Simulation summary

compound	case	theory	remark	Bader atomic charge q(C) in the electronic ground state [e]	q_Bader(C) with the core hole (hole charge included) [e]	adsorbate's uptake of Bader electrons in response to core ionisation (overstates the charge transfer)
OH-terminated amorphous SiO2 (4.1 OH nm⁻²)	C atom (bonded to 2 H, N and C; C-N 1.50 Å, C-C 1.52 Å) of intact adsorbed Hf(NEtMe)4, adsorbed at a surface density of 0.69 × 10¹⁴ per cm²	r²SCAN on r²SCAN+rVV10 geometries	one small patch, and a learned potential made the glass; the surface is metastable, as it has a lower form; at best metastable, as a reacted form is lower	0.29	-0.78	0.09
Ru(0001) fully covered with fcc-site H	C atom (in C6H12; bonded to H and 2 C, and to Ru of the surface; C-C 1.49 to 1.53 Å, C-surface Ru 2.17 Å) of reacted 3-hexyne (turned into C6H11 (with H from the slab, on H and Ru)), adsorbed at a surface density of 0.99 × 10¹⁴ per cm²	r²SCAN on r²SCAN+rVV10 geometries	other products may be lower	-0.12	-1.05	0.82